GaAl4Sb3As2 (R3m); MVS; m_e*: 0.17 m₀
Nb4InGa (C2/m); DFT-PBEsol; bulk modulus B_0: 162 GPa
1T-SnSSe; r2SCAN+rVV10; volume: 24.7 Å3/atom
IrInS (Pmn21); DFT-PBEsol; frequency of the lowest Γ-point optical mode (negative values denote imaginary frequencies): 67.97 cm-1